Calculated properties

FePO₄ (Imma) by r²SCAN+U => formation energy -2.18 eV/atom [experiment: FePO4 (phase not stated): formation enthalpy = -299.6 kcal/mol (298 K)]
HfZr (P6̄m2) by r2SCAN => density 9.77 g/cm³, energy above competing phases 31 meV/atom, cohesive energy 6.02 eV/atom, states at Fermi level 0.68 per eV per atom